DFT results

| formula | symmetry | case | functional | remark | formation energy [eV per atom] |
|---|---|---|---|---|---|
| orthorhombic InCuO | Cmme | - | DFT-PBEsol | - | -0.5 |
| orthorhombic Sn<sub>2</sub>CuO<sub>3</sub> | Cmm2 | - | SevenNet-0 (machine-learned potential) | - | -1.1 |
| orthorhombic TiHf<sub>2</sub>NbO<sub>8</sub> | Pmmm | - | DFT (LDA) | doubtful: it includes the strain energy of another functional's geometry | -3.5 |
| monoclinic In<sub>2</sub>AuSb<sub>3</sub> | Cm | Cm order | RPBE | doubtful: it includes the strain energy of another functional's geometry | 0.1 |